With harmonic transition-state theory on r²SCAN+rVV10//rev-vdW-DF2, we obtain for the reaction Si2H6* → 2 SiH3* on Si-terminated CoSi2(111) precovered with 1.3 iPr-amd per nm² (1.49 nm² cell, iPr-amd: N,N'-diisopropylacetamidinate) (remark: the same calculation in rev-vdW-DF2 missed its lab check on clean surfaces' barriers) a log10 of the forward rate constant in s⁻¹ (200 °C) of 1.4, a log10 of the forward rate constant in s⁻¹ (300 °C) of 3.1, a log10 of the forward rate constant in s⁻¹ (400 °C) of 4.2, a log10 of the backward rate constant in s⁻¹ (300 °C, per site at unit coverages) of -10.1 and a log10 of the reaction probability per collision from the gas (300 °C, if the layer doesn't block it) of -9.6.

With harmonic transition-state theory on rev-vdW-DF2, we obtain for the reaction Ru(dmpd)2* → Ru(dmpd)* + dmpd* on Ru(0001) (dmpd: 2,4-dimethylpentadienyl) (remark: this method missed its lab check on barriers; the path may rise further; only an estimate, as no saddle converged) a log10 of the forward rate constant in s⁻¹ (200 °C) of 9.8, a log10 of the forward rate constant in s⁻¹ (300 °C) of 10.3, a log10 of the forward rate constant in s⁻¹ (400 °C) of 10.5, a log10 of the backward rate constant in s⁻¹ (300 °C, per site at unit coverages) of -16.9 and a log10 of the reaction probability per collision from the gas (300 °C) of 0.0.

With harmonic transition-state theory on RPBE//rev-vdW-DF2, we obtain for SiH2I2* dissociating to SiH2I* + I* on Co/Si-terminated CoSi(100) at 0.6 iPr-dad/nm² (1.56 nm² cell, iPr-dad: 1,4-diisopropyl-1,4-diazabutadiene) (remark: an adsorbed state may be short-lived; it may split as it lands) a log10 of the forward rate constant in s⁻¹ (200 °C) of 10.7, a log10 of the forward rate constant in s⁻¹ (300 °C) of 11.1 and a log10 of the forward rate constant in s⁻¹ (400 °C) of 11.4.

Calculations on the reaction Ir(Me-amd)(CO)2* → Ir(CO)2* + Me-amd* on Ir(111) precovered with 5.6 NH per nm² (1.61 nm² cell, Me-amd: N,N'-dimethylacetamidinate) with harmonic transition-state theory on RPBE//rev-vdW-DF2 (remark: the layer has a lower arrangement that the search missed; the layer rearranges into a higher form than its reference, and a lower one may exist; the search may have missed a lower arrangement of the layer; may be too fast, as any rise to the separated fragments isn't counted; the reactant is unbound in this method, so this means little) yield a log10 of the forward rate constant in s⁻¹ (200 °C) of 11.0, a log10 of the forward rate constant in s⁻¹ (300 °C) of 11.5 and a log10 of the forward rate constant in s⁻¹ (400 °C) of 11.9.

With harmonic transition-state theory on rev-vdW-DF2, we obtain for the reaction Al(CH3CH(CH2)CH3)(acac)* → Al(acac)* + CH3CH(CH2)CH3* on Al/Cu-terminated η2-CuAl(001) (axes b < c < a) (acac: acetylacetonate) (remark: this method missed its lab check on barriers; the barrier may be too low, as DFT didn't follow the whole path; a much lower path may exist) a log10 of the forward rate constant in s⁻¹ (200 °C) of -4.6, a log10 of the forward rate constant in s⁻¹ (300 °C) of -1.3, a log10 of the forward rate constant in s⁻¹ (400 °C) of 1.0 and a log10 of the backward rate constant in s⁻¹ (300 °C, per site at unit coverages) of 2.6.

Calculations on the reaction Al(dmap)(CH3)* → Al(dmap)* + CH3* on Al-terminated NiAl(100) (dmap: 1-dimethylamino-2-propoxide) with harmonic transition-state theory on rev-vdW-DF2 (remark: this method missed its lab check on barriers; no saddle was found on the path) yield a log10 of the forward rate constant in s⁻¹ (200 °C) of 10.9, a log10 of the forward rate constant in s⁻¹ (300 °C) of 11.3, a log10 of the forward rate constant in s⁻¹ (400 °C) of 11.6 and a log10 of the backward rate constant in s⁻¹ (300 °C, per site at unit coverages) of 7.0.

Calculations on the reaction Cu(Me-amd)* → Cu* + Me-amd* on Al-terminated θ-CuAl2(001) precovered with 6.2 C2H5 per nm² (1.46 nm² cell, Me-amd: N,N'-dimethylacetamidinate) with harmonic transition-state theory on optB88-vdW//rev-vdW-DF2 (remark: the same calculation in rev-vdW-DF2 missed its lab check on clean surfaces' barriers; the surface itself rearranges; the layer rearranges into a higher form than its reference, and a lower one may exist; the layer has a lower arrangement that the search missed; the barrier may be far too high, as the path may not begin at the reactant's lowest pose; the saddle has no imaginary mode on a rigid slab; may be too fast, as any rise to the separated fragments isn't counted) yield a log10 of the forward rate constant in s⁻¹ (200 °C) of 7.3, a log10 of the forward rate constant in s⁻¹ (300 °C) of 8.0 and a log10 of the forward rate constant in s⁻¹ (400 °C) of 8.6.

With harmonic transition-state theory on rev-vdW-DF2, we obtain for the reaction Ni(CH2CHCH2)(Cp)* → Ni(CH2CHCH2)* + (Cp)* on Ni/Si-terminated NiSi(111) precovered with 2.6 Si per nm² (cell cross-section 1.16 nm^2) (remark: this method missed its lab check on clean surfaces' barriers; DFT didn't follow the whole path; may be too fast, as any rise to the separated fragments isn't counted) a log10 of the forward rate constant in s⁻¹ (200 °C) of 3.6, a log10 of the forward rate constant in s⁻¹ (300 °C) of 5.3 and a log10 of the forward rate constant in s⁻¹ (400 °C) of 6.5.